Simulation summary

formula, symmetry, case, functional, unit-cell parameter a [angstrom], c [angstrom], theoretical density [g/cm³], mean nearest-neighbor separation [angstrom], shortest N–neighbor distance in the first coordination shell [angstrom], d_max from N to its first coordination shell [angstrom]
ordered Ge0.5Si2.5N4, R-3m, -3% equibiaxial strain in (0001), DFT (PBEsol), 5.362, 13.72, 4.742, 1.784, 1.736, 1.925